Calculated properties

When the O-site N dopant in low-density a-InGaZnO4 (5.24 g/cc) (mean for 6 sites with 2 gallium and 1 zinc next to the oxygen being replaced) is calculated with hybrid DFT (HSE06) (remark: a learned potential made the glass; not checked against measurements, and a related check on crystals missed; a single hole may be bound too weakly), the (+1/0) thermodynamic transition level below the conduction band edge is 1.35 eV, the (0/−1) thermodynamic transition level below the conduction band edge is 0.56 eV, the (+1/0) thermodynamic transition level above the valence band edge is 1.14 eV and the (0/−1) thermodynamic transition level above the valence band edge is 1.93 eV.
When an S atom (in a molecule with no bond to the surface; bonded to 3 O and C) of intact adsorbed MeSO3H on OH-terminated amorphous SiO2 (4.1 OH nm⁻²) (surface coverage 0.69 nm⁻²) is calculated with r²SCAN on r²SCAN+rVV10 geometries (remark: one small patch, and a learned potential made the glass; the surface is metastable, as it has a lower form), the atoms-in-molecules (AIM) charge on S in the ground state is 3.18 e, the Bader charge on S in the core-hole state, including the charge of the hole is 2.34 e and the adsorbate Bader electron gain in the core-hole state (overstates charge transfer) is 0.09.